DFT results

[PET-MAD-S 1.6 (machine-learned potential)] AgLi3K4Se4 (I-42m, #121): volume = 25.0 Å³ per atom